* C15 ScAl2: DFT (r2SCAN) ΔEf -0.54 eV atom⁻¹ [measured: formation enthalpy -141.6 kJ/mol (reaction calorimetry)]
* hexagonal P4O10 (R3c): rev-vdW-DF2 ΔEf -1.98 eV atom⁻¹ [measured: formation enthalpy -713.2 kcal/mol (hexagonal (H form), 298 K)]